First-principles data

We ran DFT-HSE06 on Hf2SnSe6 [C2/m, #12] (constrained to the Ti2SnSe6 lattice) and found that its calculated minimum vertical band gap is 1.091 eV. When Ge6Se5Te [C2/m, #12] (ε_[100] = -3%, uniaxial) is calculated with DFT-r2SCAN, the lattice parameter a is 12.90 Å, the lattice parameter b is 4.074 Å, the lattice parameter c is 11.54 Å, the density ρ is 5.719 g cm⁻³, the mean NN distance is 2.654 Å and the shortest center-to-vertex distance in the Se coordination polyhedron is 2.561 Å. When LaTa3O9 [Pnma, #62] is calculated with DFT-r2SCAN (remark: without LO-TO splitting), the maximum zone-center phonon frequency (no LO-TO splitting) is 906 cm⁻¹. We ran DFT-HSE06 on β-Zn2V2O7 [C2/m] (-4.5% biaxial strain in the (001) plane) and found that its calculated band-gap energy is 3.68 eV. When Pt3AgCu2Al2 [Pmmm, #47] is calculated with DFT-HSE06, the formation energy is -0.65 eV atom⁻¹. When Fe3CoSi4 [R3] (+1.2% biaxial strain in the (0001) plane) is calculated with DFT-PBEsol, the volume per atom is 10.9 Å3/atom. We ran r2SCAN+D3(BJ) on HfTa2Pt2S10 [C2/m] (+3% biaxial strain in the (001) plane) and found that its maximum first-shell bond length around platinum is 2.410 Å and its out-of-plane strain ε_⊥ for the (001) orientation is -2.958 %. We ran DFT-r2SCAN on Ti3Co2Ni [C2/c, #15] (ε_[001] = -0.75%, uniaxial) and found that its volume per atom is 13.2 Å3/atom. We ran DFT-HSE06 on TaPtSi [F-43m] (remark: doubtful: it includes the strain energy of another functional's geometry) and found that its energy relative to the Pnma phase is 452.5 meV per atom. When NiCuAl4 [P3m1] (-3% biaxial strain in the (10-10) plane, other dimensions held) is calculated with DFT-r2SCAN, the mean NN distance is 2.488 Å, the shortest center-to-vertex distance in the Ni coordination polyhedron is 2.403 Å and the maximum first-shell bond length around nickel is 2.754 Å. We ran DFT-r2SCAN on RhGe2 [Fm-3m, #225] and found that its bulk modulus is 140 GPa. When Ti2Mo2C3N [R-3m, #166] is calculated with WC, the calculated band-gap energy is 0.00 eV. When beta-acetonitrile (C2H3N) is calculated with TASK (remark: doubtful), the orientationally averaged effective hole mass (harmonic average) is 2.238 m_0. When Ti3Ru3IrPt2Sn3 [Imm2, #44] (uniaxial [100] strain of +2.25%, laterally clamped) is calculated with DFT-r2SCAN, the mean NN distance is 2.745 Å, the shortest center-to-vertex distance in the Ti coordination polyhedron is 2.723 Å and the maximum first-shell bond length around titanium is 2.986 Å. When Ni2Au2Sn3 [Amm2, #38] is calculated with DFT-PBEsol, the density of electronic states g(E) within roughly 0.2 eV on either side of the Fermi level is 0.572 states/eV per atom, the Voigt–Reuss–Hill shear modulus is 24.27 GPa, the Hill-averaged Young's modulus is 67.39 GPa, the Poisson's ratio (Voigt–Reuss–Hill average) is 0.388, the isotropic aggregate V_P is 3.466 km/s and the transverse sound velocity v_t of the polycrystalline aggregate is 1.483 km/s. When Ti4Al [I4/mmm, #139] is calculated with DFT-PBEsol, the formation energy is -0.14 eV atom⁻¹. When Ti4RuFe3 [I4/mmm, #139] (I4/mmm-ordered, unlike-pair fraction 42%) is calculated with PET-OMat-S (machine-learned potential), the formation energy is -0.49 eV atom⁻¹. When Ba2Ni2Pd2Sb3 [I-4m2, #119] is calculated with DFT-HSE06, the calculated band-gap energy is 0.00 eV. When IrNi12Ga3 [P4/mmm, #123] is calculated with DFT-r2SCAN, the density ρ is 10.23 g cm⁻³, the mean NN distance is 2.495 Å, the lattice parameter a is 3.562 Å, the lattice parameter c is 14.14 Å and the average of the 12 shortest interatomic distances from the Ir site is 2.526 Å. We ran DFT-PBEsol on YZn2O6 [P-31m, #162] and found that its volume per atom is 11.8 Å3/atom. When TaNi3 [Pmmn] is calculated with DFT-HSE06, the formation energy is -0.29 eV atom⁻¹. We ran DFT-HSE06 on Zr5NbC5 [C2/m, #12] and found that its formation energy is -0.90 eV atom⁻¹. We ran DFT-HSE06 on 2H-YCuO2 ((10-10) biaxial strain, ε_∥ = +2.4%, ε_⊥ = 0) and found that its electron effective mass is 0.68 m_0. When BaIrGeO6 [P312, #149] is calculated with SevenNet-l3i5 (machine-learned potential), the formation energy is -1.55 eV atom⁻¹.